A Hf atom (in C7H10HfN; bonded to N and 6 C, and to 2 O of the surface) of the adsorbed product of the step O-Hf(C5H5)(NMe2)2* → O-Hf(C5H5)(NMeCH2)* + HNMe2 (earlier: HfCp(NMe2)3 binds at O-H and loses NMe2 as HNMe2) on α-cristobalite SiO₂(101) surface with 4.9 single silanol groups per nm² (θ = 0.61 nm⁻²) was studied in PBEsol ΔSCF on r2SCAN+rVV10 geometries (remark: not checked against measurements; the product may have lower forms; less sure for a transition metal in a compound), where its core-level Hf 4f7/2 binding-energy shift (relative to Hf bonded to 3 N and 5 C in gaseous HfCp(NMe2)3) equals 0.65 eV. Within LAK on r2SCAN geometries, an O atom (bonded to 1 In, 1 Ga and 1 Zn at 1.84 to 2.14 Å) in amorphous InGaZnO₄ cooled from the melt at 270 K/ps (quenched sample no. 4, free of defects) (remark: such values missed their lab check; a learned potential made the glass) is found to have a quadrupole coupling C_Q of ¹⁷O of 3.79 MHz. Within harmonic transition-state theory on rev-vdW-DF2, the reaction Ru(CH2CHCHCH2)(CO)* → Ru(CH2CHCHCH2)* + CO* on Ru(0001) (remark: this method missed its lab check on barriers) is found to have a log10 of the forward rate constant in s⁻¹ (200 °C) of 4.5, a log10 of the forward rate constant in s⁻¹ (300 °C) of 6.1, a log10 of the forward rate constant in s⁻¹ (400 °C) of 7.2 and a log10 of the backward rate constant in s⁻¹ (300 °C, per site at unit coverages) of 7.3. the reaction H₂O + SiF₃(SiH₂OH) → SiHF₃ + SiH₂(OH)₂ in aqueous solution (pure water as a continuum only, non-dissociated solutes at 1 mol/L) was studied in ωB97M-V/C-PCM//B3LYP-D4 (remark: checked against only a few measurements), where its Gibbs energy of reaction at 25 °C equals -132.9 kJ/mol. Within r2SCAN+rVV10, the etch step F2(g) → F (on a further Si and a further Si) + F (on a further Si), with the surface's Si-Si parted (the first reaction of F2 near the Sn-Si back bond of (*Si)SnF3; once the site has reacted with 2 F2; Sn in place of the reacting Si atom) on silicon (100) surface in the 2×1 reconstruction with one fluorine atom at each end of every dimer (cell area 1.18 nm²) (remark: its k-points omit Γ, so the gap may be too wide) is found to have a highest occupied level of the slab (before the step, relative to vacuum) of -7.17 eV and a lowest unoccupied level of the slab (before the step, relative to vacuum) of -5.54 eV. Within RPBE//rev-vdW-DF2, the reaction IrH(PF3)4(g) + 1/4 CH3CH2OH(g) → Ir(s) + 4 PF3(g) + 1/2 CH4(g) + 1/4 H2O(g) (remark: this method missed its lab check, putting depositions too far uphill) is found to have an electronic reaction energy of 1.24 eV, a reaction free energy with each gas at 1 bar (200 °C) of -1.61 eV, a reaction free energy with each gas at 1 bar (300 °C) of -2.16 eV and a reaction free energy with each gas at 1 bar (400 °C) of -2.69 eV. A surface O atom (bonded to 2 H and Hf; donating an H bond to O; 0.2 Å above the adsorbate-free surface's top heavy atom) beside intact adsorbed W(CO)6 on hydroxylated (1̄11) face of monoclinic-phase HfO₂ bearing 2.3 terminal and 2.3 bridging OH groups per square nanometer (θ = 0.76 nm⁻²) was studied in r2SCAN+rVV10 (remark: a bond of the surface opens), where its bond length O-H equals 0.97 Å, its bond length O-Hf equals 2.26 Å and its hydrogen-bond length from H to its acceptor (donated to O) equals 2.07 Å. Within LDA, wurtzite AlN with Ca on 6.25% of the cation sites and compensating vacancies on 2.08% of the N sites (stress-free, one quasi-random Al45Ca3N47 cell, single domain) (remark: not checked against measurements) is found to have a piezoelectric constant e33 of 2.31 C/m², a piezoelectric constant e31 of -0.42 C/m², a piezoelectric constant e15 of -0.38 C/m² and a piezoelectric constant e31,f of a clamped film of -1.22 C/m².